Computed values

Compound; Space group; System; Method; Remark; Result
ZrO2; P42/nmc; (001) surface, tetragonal structure, 15.7 Å slab, cut between atomic planes 0.56 Å apart, with O outermost on both sides, reconstructed in a cell of 3.60 × 7.20 Å; r2SCAN meta-GGA; may be a surface state; depth of the highest filled level below the vacuum level 7.60 eV
AlN; P63mc; cleavage through a sheet of Sn on Al sites in the (10-10) plane, wurtzite structure, 1.62 Sn per nm² or 1 per 4 primitive cells of the plane, neutral cell, cut between atomic planes 1.79 Å apart, with Al and N outermost on both sides, with Sn on the relaxed surface after cleaving; r2SCAN meta-GGA; "may depend on the slab's thickness; may be a surface state"; depth of the highest filled level below the vacuum level (of the face with Sn) 5.41 eV